At the DFT (PBEsol) level, Sc6Ru3Zn3BC2 (C2/m) shows a density of states within about 0.4 eV of the Fermi level of 0.366 states/eV per atom. According to r2SCAN meta-GGA, Cs2CrClBr5 (I4mm) (+2.4% biaxial strain in the (001) plane, other dimensions held) has a theoretical band gap of 0.00 eV. According to SevenNet-0 (machine-learned potential), Sb4N6O (Pnnm) has an energy of formation of 0.64 eV per atom. According to DFT (PBEsol), Mn2PtPdNi2 (P4/mmm) (4 GPa) has a lattice constant a of 2.752 Å, a lattice constant c of 10.03 Å, a density of 11.56 g/cm³, a mean distance to the nearest neighbour of 2.508 Å, a shortest distance from Pd to its first shell of neighbours of 2.652 Å and a longest distance from Pd to its first shell of neighbours of 2.752 Å. According to SevenNet-0 (machine-learned potential), Pt2AgCu2In (P3m1) has an energy of formation of -0.10 eV per atom. At the MACE-MPA-0 (machine-learned potential) level, CoPdGeSi3 (R3m) shows a volume of 15.0 Å³ per atom. At the r2SCAN meta-GGA level, Sr2SiGeH12 (R-3m) shows a volume of 10.0 Å³ per atom. At the MGGAC level, Mg3S2Te (P63mc) shows a mean electron mass of 0.30 electron masses. At the rSCAN level, RuSbP (Pmn2_1) shows a theoretical band gap of 0.27 eV. At the DFT (PBEsol) level, Eu4MgZn3Ge4 (Imm2) shows a density of states within about 0.4 eV of the Fermi level of 2.201 states/eV per atom, a spin polarisation near the Fermi level of 91.72 % and a largest spin moment on one atom of 6.786 μB. At the r2SCAN meta-GGA level, MnCo2InN (P4/mmm) shows a density of states within about 0.2 eV of the Fermi level of 0.455 states/eV per atom, a spin polarisation near the Fermi level of -54.54 % and a largest spin moment on one atom of 3.331 μB. At the HSE03 level, Al3Te2 (R-3m) shows a density of states within about 0.2 eV of the Fermi level of 0.263 states/eV per atom. According to rev-vdW-DF2, MoTaS4 (P-6m2) (under uniaxial strain of -0.5% in the [0001] direction) has a volume of 18.5 Å³ per atom. According to DFT (PBEsol), IrCuNi2Al4 (R-3m) (remark: without LO-TO splitting) has a top optical phonon of 346 cm⁻¹. According to PBEsol+DMFT, MoMnRuZn (F-43m) (using the MoMnFeZn cell parameters) has a largest lasting moment of a d shell in the paramagnet of 1.036 μB, a largest instantaneous moment of a d shell of 2.200 μB and a mass enhancement of the quasiparticles of 1.789. According to PET-OMat-S (machine-learned potential), Cd2BO3F (R-3c) has a volume of 21.4 Å³ per atom.